| Compound | Space group | Functional | Remark | Formation energy per atom [eV/atom] |
|---|---|---|---|---|
| Cr4Mo3 | C2/m | r2SCAN-L | doubtful: it includes the strain energy of another functional's geometry | 0.14 |
| ordered Ba₀.₅Sr₀.₅PbTe₂ | P2/m, monoclinic | DFT (PBEsol) | - | -1.04 |
| AlBrI2 | P-1 | r2SCAN+D3(BJ) | - | -1.15 |
| Nb2PbO6 | C2/c | r2SCAN meta-GGA | - | -2.66 |